Calculated properties

* NO adlayer/ε-TaN(101̄1) (N-terminated), simulation cell of 1.12 nm² in the surface plane: rev-vdW-DF2 (remark: not checked against measurements; the surface itself rearranges) mean energy of adsorption per adsorbed species at 5.4 nm⁻² (more negative = stronger binding, zero = unbound) -3.44 eV
* an adlayer of CO on Ru(0001), 1.02 nm² cell: optB88-vdW//rev-vdW-DF2 mean energy of adsorption per adsorbed species at 1.0 nm⁻² (more negative = stronger binding, zero = unbound) -1.99 eV, mean energy of adsorption per adsorbed species at 3.9 nm⁻² (more negative = stronger binding, zero = unbound) -1.97 eV, mean energy of adsorption per adsorbed species at 5.9 nm⁻² (more negative = stronger binding, zero = unbound) -1.94 eV, mean energy of adsorption per adsorbed species at 7.9 nm⁻² (more negative = stronger binding, zero = unbound) -1.90 eV, mean energy of adsorption per adsorbed species at 9.8 nm⁻² (more negative = stronger binding, zero = unbound) -1.84 eV, mean energy of adsorption per adsorbed species at 11.8 nm⁻² (more negative = stronger binding, zero = unbound) -1.81 eV
* an adlayer of C6H6 on Si-terminated C49-TiSi2(021) (axes a < c < b), 1.36 nm² cell: r2SCAN+rVV10//rev-vdW-DF2 (remark: not checked against measurements) mean energy of adsorption per adsorbed species at 0.7 nm⁻² (more negative = stronger binding, zero = unbound) -0.51 eV, mean energy of adsorption per adsorbed species at 1.5 nm⁻² (more negative = stronger binding, zero = unbound) -0.51 eV, mean energy of adsorption per adsorbed species at 2.2 nm⁻² (more negative = stronger binding, zero = unbound) -0.50 eV, mean energy of adsorption per adsorbed species at 2.9 nm⁻² (more negative = stronger binding, zero = unbound) -0.50 eV
* an adlayer of cod on Al/Ir-terminated IrAl(110), 1.02 nm² cell, cod: 1,5-cyclooctadiene: optB88-vdW//rev-vdW-DF2 (remark: not checked against measurements; a forced packing, past saturation) mean energy of adsorption per adsorbed species at 3.9 nm⁻² (more negative = stronger binding, zero = unbound) -0.77 eV
* CH₃* on Al/Co-terminated CoAl(110), simulation cell of 0.91 nm² in the surface plane: r2SCAN+rVV10//rev-vdW-DF2 (remark: not checked against measurements; the slab's lower magnetic state isn't used) mean energy of adsorption per adsorbed species at 9.9 nm⁻² (more negative = stronger binding, zero = unbound) -1.69 eV, mean energy of adsorption per adsorbed species at 11.0 nm⁻² (more negative = stronger binding, zero = unbound) -1.50 eV
* adlayer of dmbd on Al-terminated RuAl(100), 1.61 nm² cell, dmbd: 2,3-dimethylbutadiene: r2SCAN+rVV10//rev-vdW-DF2 (remark: not checked against measurements; a forced packing, past saturation; lies above a mixture of thinner and denser layers in rev-vdW-DF2) mean energy of adsorption per adsorbed species at 3.1 nm⁻² (more negative = stronger binding, zero = unbound) -1.17 eV
* adlayer of tmeda on Ni/Si-terminated NiSi(111), 1.54 nm² cell, tmeda: tetramethylethylenediamine: r2SCAN+rVV10//rev-vdW-DF2 (remark: not checked against measurements) mean energy of adsorption per adsorbed species at 0.6 nm⁻² (more negative = stronger binding, zero = unbound) -2.07 eV, mean energy of adsorption per adsorbed species at 1.3 nm⁻² (more negative = stronger binding, zero = unbound) -1.80 eV, mean energy of adsorption per adsorbed species at 1.9 nm⁻² (more negative = stronger binding, zero = unbound) -1.53 eV, mean energy of adsorption per adsorbed species at 2.6 nm⁻² (more negative = stronger binding, zero = unbound) -1.43 eV
* an adlayer of C6H6 on Al-terminated Al3Ti(110), 1.87 nm² cell: r2SCAN+rVV10//rev-vdW-DF2 (remark: not checked against measurements; at best metastable in rev-vdW-DF2; a forced packing, past saturation; lies above a mixture of thinner and denser layers in rev-vdW-DF2) mean energy of adsorption per adsorbed species at 3.7 nm⁻² (more negative = stronger binding, zero = unbound) 0.84 eV